DFT results

- sapphire (Al$_{2}$O$_{3}$), Mg$_{\mathrm{Al}}$-V$_{\mathrm{O}}$ pair, 0 charge state, S = 1/2, symmetry close to C1: HSE06 hybrid DFT combined contribution of all aluminum atoms to the net spin magnetisation 0.51 electrons, combined contribution of all magnesium atoms to the net spin magnetisation 0.18 electrons, combined contribution of all oxygen atoms to the net spin magnetisation 0.31 electrons
- wurtzite AlN, Al$_{\mathrm{i}}$, Q = 0, S = 1/2, point group ~Cs: PBEsol on HSE06 geometries combined contribution of all aluminum atoms to the net spin magnetisation 0.65 electrons, combined contribution of all nitrogen atoms to the net spin magnetisation 0.35 electrons
- monoclinic HfO2 (P21/c), Al on Hf's site next to interstitial H, charge +1, spin 1/2, about C1 symmetry: PBEsol on HSE06 geometries (remark: a lower, rearranged state exists) combined contribution of all aluminum atoms to the net spin magnetisation 0.00 electrons, combined contribution of all hydrogen atoms to the net spin magnetisation 0.00 electrons, combined contribution of all hafnium atoms to the net spin magnetisation -0.02 electrons, combined contribution of all oxygen atoms to the net spin magnetisation 1.02 electrons
- α-quartz SiO$_{2}$ (P3$_{2}$21), Al$_{\mathrm{Si}}$, 0 charge state, S = 1/2, symmetry close to C1: PBEsol on HSE06 geometries (remark: HSE06, which gave the structure, may spread the hole too far) combined contribution of all aluminum atoms to the net spin magnetisation -0.01 electrons, combined contribution of all oxygen atoms to the net spin magnetisation 1.02 electrons, combined contribution of all silicon atoms to the net spin magnetisation -0.01 electrons
- HfZrO$_{4}$ (Pc), Al$_{\mathrm{Zr}}$, polar orthorhombic phase, alternating Hf/Zr (001) layers, charge state 0, S = 1/2, approximately C1 symmetry: HSE06 hybrid DFT (remark: a lower, rearranged state exists) combined contribution of all aluminum atoms to the net spin magnetisation -0.01 electrons, combined contribution of all hafnium atoms to the net spin magnetisation -0.01 electrons, combined contribution of all oxygen atoms to the net spin magnetisation 1.03 electrons, combined contribution of all zirconium atoms to the net spin magnetisation -0.01 electrons